Simulation summary

HSE06 predicts that Ba$_{7}$SrTi$_{8}$O$_{24}$ [R3m] has a theoretical band gap of 3.8 eV.